First-principles data

Calculations on W diffusion via vacancies in RhSi (rhodium silicide) (No. 62) (Rh sublattice, paired with V_Rh, lattice parameters b < a < c) with PBEsol on r²SCAN geometries (remark: not checked against measurements) yield a solute–vacancy binding energy (positive = attractive) of 0.22 eV.
Calculations on Zn migration by the vacancy mechanism in OsAl (Pm-3m) (on Al's site, paired with a vacancy of Al) with r²SCAN (remark: not checked against measurements; in the lowest pair an atom of Os has filled the Al vacancy and left its own site empty) yield a solute–vacancy binding energy (positive = attractive) of 0.27 eV.
With optB86b-vdW on r²SCAN geometries, we obtain for Zn diffusion via vacancies in RuTi (No. 221) (on the Ti sublattice, in a pair with one Ti vacancy) (remark: not checked against measurements; may not be converged with the cell's size) a solute–vacancy binding energy (positive = attractive) of -0.36 eV.
With r²SCAN, we obtain for Sn diffusion via vacancies in IrAl (No. 221) (on the Al sublattice, in a pair with one Al vacancy) (remark: not checked against measurements; the ideal crystal is unstable in this method) a solute–vacancy binding energy (positive = attractive) of 0.50 eV.
Calculations on Co diffusion via vacancies in Ni$_2$Al$_3$ (No. 164) (on the Ni sublattice, in a pair with one Ni vacancy) with r²SCAN (remark: not checked against measurements) yield a solute–vacancy binding energy (positive = attractive) of 0.04 eV.
Calculations on Sc diffusion via vacancies in V$_2$AlC (vanadium aluminum carbide) (No. 194) (on the Al sublattice, in a pair with one Al vacancy) with r²SCAN (remark: not checked against measurements) yield a solute–vacancy binding energy (positive = attractive) of 0.00 eV.
Calculations on Cu diffusion via vacancies in RhAl (rhodium aluminide) (No. 221) (on the Rh sublattice, in a pair with one Rh vacancy) with RPBE on r²SCAN geometries (remark: not checked against measurements) yield a solute–vacancy binding energy (positive = attractive) of 0.07 eV.
With optB86b-vdW on r²SCAN geometries, we obtain for Cd diffusion via vacancies in ZrSi$_2$ (zirconium disilicide) (No. 63) (substitutional on the Si site, bound to V_Si, lattice parameters c < a < b) (remark: not checked against measurements) a solute–vacancy binding energy (positive = attractive) of -0.14 eV.
With optB86b-vdW on r²SCAN geometries, we obtain for Ni diffusion via vacancies in Pd$_2$Si (palladium silicide) (No. 189) (on the Pd sublattice, in a pair with one Pd vacancy) (remark: not checked against measurements) a solute–vacancy binding energy (positive = attractive) of 0.08 eV.
Calculations on Sb diffusion via vacancies in AuAl$_2$ (purple plague) (No. 225) (on the Al sublattice, in a pair with one Al vacancy) with PBEsol on r²SCAN geometries (remark: not checked against measurements) yield a solute–vacancy binding energy (positive = attractive) of 0.54 eV.
With optB86b-vdW on r²SCAN geometries, we obtain for Rh diffusion via vacancies in ZrN (zirconium nitride) (No. 225) (on the N sublattice, in a pair with one N vacancy) (remark: not checked against measurements) a solute–vacancy binding energy (positive = attractive) of 0.02 eV.